Computed values

At the TASK on r2SCAN+rVV10 geometries level, the Mo/o-ZrO₂/Mo stack in short circuit ((001)-oriented Pca2_1 film, (110)-oriented metal) (8 cation planes thick, bcc Mo strained to fit the film, abrupt single-domain model, polarization counted from cubic fluorite, with 1/2 O removed for each outermost cation at its top interface, polarized away from the top interface) (remark: the same calculation in HSE06 missed its lab check) shows an n-type Schottky barrier with polarisation pointing away from the interface of 1.61 eV, a Schottky barrier for electrons Φ_Bn (P toward the contact) of 1.69 eV, a hole barrier Φ_h at the interface with negative bound polarization charge of 3.51 eV and a hole barrier height for polarization directed toward the interface of 3.43 eV. According to r2SCAN on r2SCAN+rVV10 geometries, hexagonal 2H-WSe₂ (P63/mmc) with W sites 4.17% occupied by Mn (6.7×10²⁰ dopants/cm³) (bulk layered crystal, periodic array of neutral dopants, at the undoped r2SCAN+rVV10 lattice, site symmetry mm2, no spin-orbit coupling) (remark: not checked against measurements; another form is close in energy, and other methods may prefer it) has a shift on doping of the fourth-lowest level into which the conduction band edge splits (majority spin) of 0.263 eV and a spectral weight of the fourth-lowest level into which the conduction band edge splits (majority spin) of 16 %. According to PBEsol, Cl_i at the ⟨100⟩ edge dislocation in W [Im3̄m] (Burgers vector ⟨100⟩, line along ⟨011⟩, glide plane (011), one defect per 8.9 Å of line) (remark: the same calculation in r2SCAN missed its lab check) has an E_b to the dislocation, positive if attractive of 7.83 eV. At the r2SCAN molecular dynamics level, the recoil ejection of SiCl2 from the surface of non-crystalline SiO₂ with free OH, rearranged, then with added HCl at an areal density of 4.1 nm⁻² (kick along the outward normal to the group SiCl2 as a whole, which has 2 Si-O bonds to the surface and whose Si lies 1.29 Å below the highest atom, 1.45 nm² cell at 0 K, one trajectory after a recoil of 32.21 eV) (remark: a learned potential made the glass) shows a restoring force on SiCl₂ at 56.72 fs of 1.94 eV/Å, a restoring force on SiCl₂ at 67.22 fs of 1.11 eV/Å, a restoring force on SiCl₂ at 76.22 fs of 0.49 eV/Å and a restoring force on SiCl₂ at 86.72 fs of 0.20 eV/Å. According to r²SCAN, an O atom (neighbours Ga at 1.86 Å (which has 4 O), In at 2.16 Å (5 O), In at 2.46 Å (6 O); 2.06 Å from the defect) at an O vacancy (charge +2; the missing O was bonded to 2 In and 1 Ga; nearest metals Ga at 2.1 Å, In at 2.4 Å, In at 2.4 Å, In at 3.5 Å and Ga at 3.7 Å) in amorphous In-Ga-Zn oxide (In:Ga:Zn = 3:2:1) (remark: not checked against measurements; a learned potential made the glass; without the cell's charged background, about 0.2 eV higher per unit of positive charge; with the core hole its sign may differ) has an initial-state O 1s binding energy relative to the average for oxygen in the defect-free film of 0.30 eV and an initial-state O 1s core-level shift (CLS) from the same atom's binding energy in the pristine structure of 0.93 eV. According to r2SCAN on HSE06 geometries, substitutional B on the C site paired with substitutional Cl on the C site in 4H-SiC (4H polytype, charge +1, spin 1/2, on the hexagonal site of C and the quasi-cubic site of C, about Cs symmetry, nucleus: B with 4 Si at 1.85 to 1.94 Å, part of the defect, 5.39 Å from the atom with the most spin) has a boron-11 quadrupole coupling constant (QCC) of -0.45 MHz and a local spin population from Voronoi analysis of 0.001 electrons. According to G0W0@ωB97X-D3(BJ)//ωB97X-D3(BJ), gaseous SiMe2(OSiMe3) (name: dimethyl(trimethylsiloxo)silicon) (remark: not checked against measurements) has an E_B of occupied level 13 (numbered from the HOMO, degenerate levels grouped) of 17.7 eV, an E_B of occupied level 14 (numbered from the HOMO, degenerate levels grouped) of 22.1 eV, an E_B of occupied level 15 (numbered from the HOMO, degenerate levels grouped) of 22.8 eV and an E_B of occupied level 16 (numbered from the HOMO, degenerate levels grouped) of 30.0 eV. According to HSE06+rVV10 on r2SCAN+rVV10 geometries, one Zr atom on free-standing monolayer 1T-HfS2 with one S vacancy in the upper face (remark: not checked against measurements; may not be converged; from below, a trap on the path costs more to leave) has an E_a for penetration of the sheet from above, from the landing site of 2.61 eV and a through-sheet diffusion barrier from below, starting at the landing site of 3.10 eV. According to r2SCAN+rVV10, the etch step (*Ge)(*Si)(*SiH)Ge(OH) + H2O(g) → (*Si)(*SiH)Ge(OH)2 + *GeH (H2O breaking the Ge-Ge back bond) on (100)-oriented Si₀.₅Ge₀.₅ with a 2×1 surface whose dimer atoms each carry one H (at the Ge that starts bonded to O at 1.81, Si at 2.40, Si at 2.47 and Ge at 2.45 Å, whose 2.45 Å bond breaks, 1.22 nm² cell) (remark: one random arrangement of the alloy) has a Ge-O distance at the transition state (a bond that the reaction forms) of 1.93 Å, a Ge-H distance at the transition state (a bond that the reaction forms) of 1.81 Å, a scissile O–H bond length in the transition structure of 1.21 Å, a TS bond distance of the Ge–Ge bond cleaved in the reaction of 3.35 Å and a lower bound on the imaginary frequency of the transition state of 791 cm-1. At the DD-PBE0 on HSE06 geometries level, substitutional Zn on the Y site in cubic Y₂O₃ (charge 0, spin 1/2, on the Y site with 6 O at a mean 2.28 Å, about C1 symmetry, nucleus: Y with 6 O at 2.25 to 2.29 Å, 2.26 Å from the atom with the most spin) (remark: a lower, rearranged state exists; the isotropic part lacks core polarization) shows an isotropic part of the ⁸⁹Y hyperfine tensor of 8.26 MHz and a ⁸⁹Y dipolar hyperfine coupling constant T (A∥ = A_iso + 2T) of 0.18 MHz. According to rev-vdW-DF2, a 2-atom Pt cluster on β-Si3N4(10-10) with 4.5 NH2 and 4.5 NH per nm² (unreacted with the surface) (remark: the same calculation in r2SCAN+rVV10 missed its lab check; may include a change of the surface itself; an atom lies within the surface; a lower flat form between the capping groups may have been missed) has an energy change on going from the flat-lying to the heaped or upright form of 0.10 eV. According to r²SCAN, Ta diffusion along the Σ5 (001) twist grain boundary in fcc Rh (remark: this method missed its lab check) has an E_m(Ta_Rh–V_Rh) along [310] of 0.72 eV and an E_m(Ta_Rh–V_Rh) along [1̄30] of 0.72 eV. According to harmonic transition-state theory on RPBE//rev-vdW-DF2, the reaction CH₃OH* → CH₃O* + H* on Ru(0001) precovered with 1.3 COD per nm² (1.59 nm² cell, cod: 1,5-cyclooctadiene) (remark: any barrier to entering the layer is left out) has a log10 of the reactive uptake coefficient at 300 °C, excluding site blocking by the layer of -8.7. At the HSE06 on r2SCAN geometries level, an In atom (bonded to 5 O; to 6 O without the defect; 3.98 Å from the defect) at an O vacancy (charge 0; the missing O was bonded to 2 In and 1 Ga; nearest metals Ga at 1.5 Å, In at 1.9 Å, In at 2.4 Å, In at 3.2 Å and Ga at 3.3 Å) in amorphous In-Ga oxide (In:Ga = 2:1) (remark: such values missed their lab check, which had only other elements; a learned potential made the glass) shows a ¹¹⁵In NQCC (C_Q) of 270 MHz. According to r2SCAN ΔSCF on r2SCAN+rVV10 geometries, an O atom (in C4H13N2OZr; bonded to H and Zr; accepting an H bond from O) of the adsorbed product of the step O-Zr(NMe2)3* + H2O → O-Zr(NMe2)2(OH)* + HNMe2 (earlier: Zr(NMe2)4 binds at O-H and loses NMe2 as HNMe2) on amorphous InGaZnO₄ surface with OH at an areal density of 6.9 nm⁻² (coverage 0.86 per nm²) (remark: its lab check passed, but had no case like this; one small patch, and a learned potential made the glass; the surface is metastable, as it has a lower form; the product may have lower forms) has an O 1s BE (vs. E_vac of the adsorbate-free surface, one-point calibration to experiment) of 536.02 eV, a ΔE_B(O 1s) relative to the substrate line of 1.47 eV, an initial-state contribution to the O 1s core-level shift relative to the substrate peak of 0.22 eV and a relaxation contribution to the O 1s chemical shift with respect to the substrate peak of 1.25 eV. According to r2SCAN+rVV10, the reaction Si-O + HBr → Si-Br + H-O of one molecule with one Si-O bond in La₂Si₂O₇ in non-crystalline form (at one 1.66 Å bond picked for a low transition state, with the attacked Si bonded to 4 O, and the leaving O to 2 Si at an angle of 123° to the bond, at the transition state) (remark: a learned potential made the glass; other bonds change too; the highest of 2 saddles) has a net atomic charge on the attacked Si (Bader) of 3.10 e, a Bader charge on the leaving O atom of -1.49 e, a Bader charge of the molecule-derived Br of -0.65 e and a partial charge (Bader) on the transferred H of 0.60 e.